ordered Al₀.₅In₀.₅VO₄ (C2/m) by revTPSS (remark: doubtful: it includes the strain energy of another functional's geometry) -> InVO₄–AlVO₄ mixing energy (Cmcm endmembers as reference) -4.954 meV atom⁻¹